r2SCAN on HSE06 geometries predicts that the C$_{\mathrm{Si}}$ defect in beta-Si$_3$N$_4$ (charge -1, spin 1/2, about C1 symmetry, nucleus: N with 1 C at 1.44 Å and 2 Si at 1.75 to 1.76 Å, 1.44 Å from the atom with the most spin) (remark: this charge is never the stable one; in a test radical the isotropic part was over 25% off the all-electron value) has an isotropic ¹⁴N hyperfine coupling a of -1.62 MHz and an axial ¹⁴N hyperfine coupling b (A∥ = a + 2b) of 2.54 MHz.

PBEsol on HSE06 geometries gives the N$_{\mathrm{i}}$ defect in AlN (charge -2, spin 1/2, about Cs symmetry, nucleus: N with 4 Al at 1.82 to 1.97 Å, 2.46 Å from the atom with the most spin) (remark: this charge is never the stable one) an isotropic ¹⁴N hyperfine coupling a of 16.4 MHz, an axial ¹⁴N hyperfine coupling b (A∥ = a + 2b) of 3.24 MHz, a quadrupole coupling eQVzz/h of ¹⁴N of -0.58 MHz and a net spin on the atom (in its Voronoi cell) of 0.067 electrons.

DD-PBE0 on HSE06 geometries gives the Zn$_{\mathrm{Si}}$ defect in sinoite (Si$_2$N$_2$O) (charge -1, spin 1/2, about C1 symmetry, nucleus: N with 2 Si at 1.73 Å and 1 Zn at 2.03 Å, with the most spin) an isotropic ¹⁴N hyperfine coupling a of 26.8 MHz, an axial ¹⁴N hyperfine coupling b (A∥ = a + 2b) of 38.3 MHz, a quadrupole coupling eQVzz/h of ¹⁴N of 5.15 MHz and a net spin on the atom (in its Voronoi cell) of 0.820 electrons.

HSE06 gives a vacancy of Ga next to a vacancy of N in wurtzite GaN (space group P63mc) (charge +1, spin 1/2, about C1 symmetry, nucleus: N with 4 Ga at 1.94 to 1.96 Å, 2.98 Å from the atom with the most spin) an isotropic ¹⁴N hyperfine coupling a of 4.40 MHz, an axial ¹⁴N hyperfine coupling b (A∥ = a + 2b) of 1.99 MHz, a quadrupole coupling eQVzz/h of ¹⁴N of 0.06 MHz, a net spin on the atom (in its Voronoi cell) of 0.034 electrons, a net s spin on the atom (in its PAW sphere) of 0.002 electrons and a net p spin on the atom (in its PAW sphere) of 0.025 electrons.